Crystal, Symmetry, Method, Result
SrIn₂Ga, P4/nmm, DFT-r2SCAN, mean Bader charge on strontium atoms 1.34 e; mean Bader charge on indium atoms -0.31 e; mean Bader charge on gallium atoms -0.71 e
HfZnGa, P6̄m2, DFT-r2SCAN, interband imaginary permittivity ε″ at 0.5 eV 14; interband imaginary permittivity ε″ at 0.75 eV 17; interband imaginary permittivity ε″ at 1 eV 23; interband imaginary permittivity ε″ at 1.25 eV 25; interband imaginary permittivity ε″ at 1.5 eV 24; interband imaginary permittivity ε″ at 2 eV 19
CsAgRhF₆, P312, DFT-r2SCAN, separation of the two highest valence bands in the VBM spin channel 0.01 eV
Zr₆C₅O, C2/m, DFT-r2SCAN, interband imaginary permittivity ε″ at 0.5 eV 22; interband imaginary permittivity ε″ at 0.75 eV 11; interband imaginary permittivity ε″ at 1 eV 7.2; interband imaginary permittivity ε″ at 1.25 eV 6.9; interband imaginary permittivity ε″ at 1.5 eV 7.8; interband imaginary permittivity ε″ at 2 eV 6.8
Ni₂AsTe₂, P6₃/mmc, r2SCAN+rVV10, "Drude plasma energy ħΩ_p 4.28 eV; rms band velocity at the Fermi level 4.94 ×10⁵ m/s; ρ0 × λ 13.9 ×10⁻¹⁶ Ω m²; ωp,min 2.44 eV; maximum plasma energy ħω_p 4.95 eV; ρλ product along the best axis 10.5 ×10⁻¹⁶ Ω m²"
CsNiIrF6, Imma, r2SCAN+U, magnitude of the Ni quadrupole coupling constant 14.4 MHz; highest-frequency Ni NQR line 7.20 MHz
MgNiAu₂O₆, C2/c, r2SCAN+U, Vzz at the Mg nucleus -1.58 ×10²¹ V/m²; asymmetry parameter η of the Mg EFG tensor 0.05; magnitude of the Mg quadrupole coupling constant 7.61 MHz; highest-frequency Mg NQR line 2.28 MHz; Vzz at the Ni nucleus -1.72 ×10²¹ V/m²; asymmetry parameter η of the Ni EFG tensor 0.46
CaAg₂Au₄Al, R3̄m, DFT-r2SCAN, elastic shear modulus 11.5 GPa; elastic modulus 33.3 GPa; lateral contraction ratio ν 0.44; crystallographic density Dx 12.1 g/cc; bulk modulus (K) 98.3 GPa; universal anisotropy index (5G_V/GR + KV/KR − 6) 43